Simulation summary

formula  space group  system  method  remark  result
gaseous GeOI⁻  -  singlet, anion of: iodooxogermanium  ωB97X-D3(BJ)  -  harm. freq. (mode 1/3, ascending) 116 cm⁻¹; harm. freq. (mode 2/3, ascending) 190 cm⁻¹; harm. freq. (mode 3/3, ascending) 954 cm⁻¹
Ru(0001), with a quarter layer of O in hcp hollows (2×2)  -  C atom (in C5O5W; bonded to O and W; one of 3 alike) of reacted W(CO)6 (split into C5O5W (on Ru) and CO (on Ru)), coverage 0.99 per nm²  r²SCAN on r²SCAN+rVV10 geometries  other products may be lower  ground-state partial charge on C from Bader analysis 0.91 e; Bader charge on C in the core-hole state, including the charge of the hole 0.26 e; adsorbate Bader electron gain in the core-hole state (overstates charge transfer) 0.96; spread of the C 1s initial-state shifts across like atoms (highest minus lowest) 0.08 eV
cubic rhodium monosilicide  P2$_{1}$3, #198  unsupported 0.54-nm-thick nanosheet with (111) faces, made, 8 atomic layers, unlike faces with the top one Rh-terminated and cut 0.81 Å above the next Si layer  PBEsol on rescaled r²SCAN geometries  -  N(E$_{F}$) 0.788 states/(eV atom)
gaseous SnH2(NHtBu)  -  name: (tert-butylamido)dihydridotin  ωB97M-V//ωB97X-D3(BJ)  not checked against measurements  EA_adiab 1.86 eV
a-InGaZnO$_{4}$ obtained at a quenching rate of 270 K ps⁻¹  -  In atom (bonded to 4 O at 2.04 to 2.08 Å), defect-free, quenched sample 5  r²SCAN  such values missed their lab check, which had only other elements; a learned potential made the glass  ¹¹⁵In nuclear quadrupole coupling constant (C_Q) -280 MHz; electric field gradient asymmetry parameter 0.41
diamond cubic Si  Fd-3m  Al on Si's site next to interstitial O, charge +1, C2v symmetry, local vibrational mode: the 3rd highest of 3  HSE06 at r²SCAN's lattice  -  harmonic frequency calculated in the 64-atom host supercell with one k-point 559 cm⁻¹
gaseous InMe2Et⁺  -  doublet, cation of: ethyldimethylindium  ωB97X-D3(BJ)  -  Hirshfeld charge of the indium atom 0.78 e; sum of Hirshfeld atomic charges within each CH3 ligand -0.02 e; Hirshfeld fragment charge of C2H5 0.27 e; Hirshfeld atomic spin population of indium 0.14; unpaired spin population on each methyl ligand from Hirshfeld analysis 0.04; Hirshfeld spin population on the ethyl ligand 0.79
orthorhombic titanium disilicide  Cmcm, #63  H$_{i}$, most stable site, H next to 2 Si and 2 Ti  r²SCAN  rough, from a coarse k-mesh  relaxation volume ΔV$_{rel}$ 3.0 Å^3